Calculated properties

Within r2SCAN with HSE06's shift, a-Ge14As7Te23S56 (remark: a learned potential made the glass; this method failed a lab check: Tauc gap, between like materials) is found to have a computed optical band gap Eg from the Tauc plot of 1.34 eV. Within r2SCAN with HSE06's shift, amorphous 86Ta2O5·14Y2O3 (remark: a learned potential made the glass) is found to have a computed optical band gap Eg from the Tauc plot of 4.64 eV and a n (λ = 633 nm) of 2.111.